Calculated properties

1. Zr3CuAu2Ga3Sn3 (P-1, No. 2), (010)-plane biaxial strain: -3%: HISS computed band gap 0.00 eV
2. CdZn5S4Te2 (P3m1): PBEsol volume 22.9 Å³/atom